Computed values

chalcopyrite InAlAs2 (I-42d, No. 122), donors: 5, acceptors: 5, bias: 0.3 by HSE06 with spin-orbit coupling => calculated Eg^dir − Eg 0.00 eV, n-region electron density-of-states mass mde 0.12 m_e
Be2InGa3Sn2As8 (P-4), donors: 5, acceptors: 5, bias: 0.3 by HSE06 with spin-orbit coupling => calculated Eg^dir − Eg 0.00 eV, n-region electron density-of-states mass mde 0.32 m_e
CdZnGa3As3S2 (Cm, No. 8), donors: 5, acceptors: 5, bias: 0.3 by HSE06 with spin-orbit coupling => calculated Eg^dir − Eg 0.00 eV, n-region electron density-of-states mass mde 0.13 m_e
ZnInGaAs2S (Cm, No. 8), donors: 5, acceptors: 5, bias: 0.3 by HSE06 with spin-orbit coupling => calculated Eg^dir − Eg 0.00 eV, n-region electron density-of-states mass mde 0.12 m_e